compound	case	theory	remark	result
SiO2 (amorphous, surface OH: 4.1 nm⁻²)	band of the Si-O stretch of OH bonded to Si (the higher in wavenumber of 2 such; 2 modes per cell) at the reacting site before the step O-H* + O-Hf(C5H5)(NMe2)2* → (O)2Hf(C5H5)(NMe2)* + HNMe2 (earlier: HfCp(NMe2)3 binds at O-H and loses NMe2 as HNMe2), simulation cell of 1.5 nm²	PBEsol	such values missed their lab check in r2SCAN+rVV10; one small patch, and a learned potential made the glass	harmonic freq. (intensity-weighted avg.) 989 cm^-1
ClF3 adsorbed on hydroxylated monoclinic HfO2(001) with 7.6 × 10¹⁴ bridging OH per cm²	coverage 0.95 per nm², reacted: split into F2Cl (on Hf and O) and F (on Hf), 1 Cl-F bond opened	HSE06-D3//r2SCAN+rVV10	not checked against measurements; other products may be lower	energy change on reactive adsorption of the gas-phase molecule (negative if exothermic) -2.48 eV